HSE06 hybrid DFT predicts that InSeS (P21/c, #14) has an assured valence-band density of states effective mass at the HSE06 level of 2.40 m0.

DFT (PBEsol) predicts that TaVCr (P4122, #91) has a volume of 14 A^3/atom.

r²SCAN+rVV10 with HSE06 band edges gives Cmcm YGe3(001) on P-3m1 CaMg2Sb2(0001) (remark: this method failed a lab check: a barrier's change between two metals on one substrate) an n-type Schottky barrier height of 1.04 eV and a p-type Schottky barrier height of 0.136 eV.

r²SCAN+rVV10 predicts that a film of α-W(100) on CaO(100) (remark: this method failed a lab check: work of separation) has a separation work of 1.30 J m-2.

r²SCAN+rVV10 with HSE06 band edges gives Ta2O5(100)/ilmenite-type CaSnO3(0001) a valence band offset ΔE_v (positive if lower in CaSnO3) of -0.704 eV and a conduction band offset ΔE_c (positive if lower in CaSnO3) of -0.821 eV.

r²SCAN+rVV10 with HSE06 band edges predicts that P-3m1 BaMg2As2(10-11) on P-3m1 SrMg2As2(10-11) has a valence band offset ΔE_v (positive if lower in SrMg2As2) of 0.0332 eV and a conduction band offset ΔE_c (positive if lower in SrMg2As2) of -0.251 eV.

r²SCAN+rVV10 gives P21/m V2O5(001) on Pna21 ZnCl2(100) a separation work of 0.218 J m-2, a shortest nearest-neighbour distance across the interface of 2.03 Å and an interface dipole potential of -0.438 eV.

HSE06 + spin-orbit coupling predicts that the GaAs0.9375P0.0625/In0.125Ga0.875As0.8125P0.1875 interface, (001) orientation, at the in-plane lattice constant of GaAs has a conduction band offset ΔE_c (positive if lower in GaAs0.9375P0.0625) of -0.0734 eV, a valence band offset ΔE_v (positive if lower in In0.125Ga0.875As0.8125P0.1875) of 0.0211 eV, a calculated bandgap of GaAs0.9375P0.0625 of 1.35 eV and a calculated bandgap of In0.125Ga0.875As0.8125P0.1875 of 1.30 eV.

r²SCAN+rVV10 predicts that a film of TiIr3(111) on SrSb2O6(11-20) (remark: this method failed a lab check: work of separation) has a separation work of 2.70 J m-2.

r²SCAN+rVV10 with HSE06 band edges predicts that TbAsO4(100)/RbTbS2(0001) (remark: 4f levels left out) has a valence band offset ΔE_v (positive if lower in RbTbS2) of -5.63 eV and a conduction band offset ΔE_c (positive if lower in RbTbS2) of -2.75 eV.

r²SCAN+rVV10 with HSE06 band edges predicts that CdBr2(0001) [4H polytype]/AlInAs2(112) [zincblende (110)] has a valence band offset ΔE_v (positive if lower in AlInAs2) of -2.53 eV and a conduction band offset ΔE_c (positive if lower in AlInAs2) of -0.0440 eV.

r²SCAN+rVV10 predicts that the interface between Ir(001) and Al2O3(100) (β-gallia structure) (remark: this method failed a lab check: a work of adhesion's change between two substrates) has an ideal work of separation (W_sep) of 0.820 J m-2, an adhesion energy W_ad (capped at twice the metal's surface energy) of 0.823 J m-2 and a contact angle of 140 °.